DFT results

| Formula | System | Theory | Remark | Energy relative to N on the surface [eV] |
|---|---|---|---|---|
| interstitial N in the Ru(10-11) subsurface | the most weakly bound atom of an adsorbed layer of 10.6 N atoms/nm² (7 per cell), with the others left on the surface, most stable site 2.15 to 4.3 Å deep | RPBE on rescaled rev-vdW-DF2 geometries | the same calculation in rev-vdW-DF2 missed its lab check on pure metals; reference state: metastable, as a structure with two adatoms bonded lies lower | 0.91 |